DFT results

- monoclinic Na<sub>2</sub>CuP<sub>4</sub>O<sub>12</sub> (space group C2/c, #15): r2SCAN and HSE06 total (electronic + ionic) dielectric constant 6.1
- monoclinic In<sub>7</sub>GaO<sub>12</sub> (space group C2/c, #15), electrons in the conduction band: r2SCAN with spin–orbit coupling thermopower at 900 K for a doping level of 1e+18 cm⁻³ -438 uV/K, thermopower at 900 K for a doping level of 1e+19 cm⁻³ -245 uV/K, thermopower at 900 K for a doping level of 1e+20 cm⁻³ -90 uV/K
- cubic Si<sub>3</sub>As<sub>4</sub> (space group P-43m, #215), electrons in the conduction band: HSE06 with spin–orbit coupling peak relaxation-time-normalized power factor at 300 K 7.3 ×10¹⁰ W/(m K² s), peak relaxation-time-normalized power factor at 600 K 21 ×10¹⁰ W/(m K² s), peak relaxation-time-normalized power factor at 900 K 39 ×10¹⁰ W/(m K² s)
- orthorhombic K<sub>2</sub>ZnSi<sub>2</sub>O<sub>6</sub> (space group C222<sub>1</sub>, #20): DFT-r2SCAN root-mean-square displacement of silicon atoms along a at 298 K 0.090 Å, root-mean-square displacement of silicon atoms along b at 298 K 0.082 Å, 298 K rms displacement ⟨u_c²⟩^(1/2) of silicon atoms 0.073 Å, root-mean-square displacement of oxygen atoms along a at 298 K 0.113 Å, root-mean-square displacement of oxygen atoms along b at 298 K 0.108 Å, 298 K rms displacement ⟨u_c²⟩^(1/2) of oxygen atoms 0.105 Å
- tetragonal Zn<sub>2</sub>SnSiN<sub>4</sub> (space group I-4, #82): DFT-r2SCAN lattice vibrational free energy at 50 K 79 meV per atom, lattice vibrational free energy at 100 K 78 meV per atom, lattice vibrational free energy at 200 K 71 meV per atom, lattice vibrational free energy at 298 K 56 meV per atom, lattice vibrational free energy at 600 K -20 meV per atom, lattice vibrational free energy at 1000 K -175 meV per atom
- rhombohedral Ba<sub>3</sub>La<sub>4</sub>O<sub>9</sub> (space group R3, #146), electrons in the conduction band: r2SCAN with spin–orbit coupling thermopower at 900 K for a doping level of 1e+18 cm⁻³ -586 uV/K, thermopower at 900 K for a doping level of 1e+19 cm⁻³ -388 uV/K, thermopower at 900 K for a doping level of 1e+20 cm⁻³ -198 uV/K, thermopower at 900 K for a doping level of 1e+21 cm⁻³ -30 uV/K
- rhombohedral Ni<sub>2</sub>ZrSnO<sub>6</sub> (space group R3, #146), at 300 kelvin: r2SCAN+U median mean free path (MFP) of heat-conducting phonons 89 nm, thermal-conductivity-weighted median phonon group velocity 3.4 km/s, median τ<sub>ph</sub> (heat carriers) 19 ps
- orthorhombic cobalt antimony sulfide (space group Pbca, #61): DFT-r2SCAN ion-clamped dielectric constant 21.0, phonon contribution to the static permittivity 5.43, refr. index 4.58, birefringence 0.074, sub-gap reflectivity R 0.412, electronic polarizability 10.5 Å³ per formula unit
- triclinic ZnFeP<sub>2</sub>O<sub>7</sub> (space group P-1, #2), at 600 kelvin: r2SCAN+U phonon thermal conductivity along the a axis 1.4 W/mK, lattice thermal conductivity along [010] 1.9 W/mK, lattice thermal conductivity along the c axis 1.6 W/mK
- trigonal FePtSbO<sub>6</sub> (space group P-31c, #163): r2SCAN+U 298 K rms displacement ⟨u_c²⟩^(1/2) of oxygen atoms 0.072 Å, √⟨u_⊥c²⟩ of O at 298 K 0.067 Å
- orthorhombic Cu<sub>2</sub>HgSnSe<sub>4</sub> (space group Pmn2<sub>1</sub>, #31): r2SCAN+rVV10 distance between the nearest copper and selenium atoms 2.39 Å, distance between the nearest tin and selenium atoms 2.57 Å, distance between the nearest mercury and selenium atoms 2.66 Å
- orthorhombic Ba<sub>2</sub>CaBi<sub>2</sub> (space group Cmc2<sub>1</sub>, #36): DFT-HSE06 ion-clamped dielectric constant 8.28, refr. index 2.88, birefringence 0.057, sub-gap reflectivity R 0.234, electronic polarizability 36.6 Å³ per formula unit
- tetragonal Ba<sub>2</sub>MnO<sub>3</sub>F (space group P4/nmm, #129), at 300 kelvin: r2SCAN+U median heat-carrier speed in the most thermally conductive direction 1.9 km/s, median lifetime of the phonons responsible for heat conduction along the easiest heat-flow direction 4.3 ps
- ullmannite-type BiIrS: DFT-r2SCAN max. polar LO freq. 329 cm^-1
- tetragonal La<sub>2</sub>PtAuAl<sub>6</sub> (space group P4mm, #99): DFT-r2SCAN dimensionless electron–phonon coupling (EPC) strength λ 0.42, share of the total EPC constant due to the three lowest-frequency phonon branches 16 %, superconducting T<sub>c</sub> 0.40 K, anisotropic superconducting transition temperature 0.48 K, Tc (McMillan) 0.49 K, Tc (Allen-Dynes) 0.50 K
- beta-cadmium indium selenide (space group I-4, #82): r2SCAN+rVV10 and r2SCAN (remark: signs depend on the cell's orientation) piezoelectric charge constant (d<sub>14</sub>) 9.4 pC/N, piezoelectric charge constant (d<sub>15</sub>) 0.6 pC/N, piezoelectric charge constant (d<sub>31</sub>) 0.5 pC/N, piezoelectric charge constant (d<sub>36</sub>) 11.5 pC/N